DFT results

## Ti3TcZn2 (space group P4/mmm)
r²SCAN results
real part of the dielectric function at 633 nm: 12
ε″(633 nm): 23